According to r²SCAN+SOC, ZnAl2SiP4 (I-42m) has a V/N of 19.7 Å³ per atom.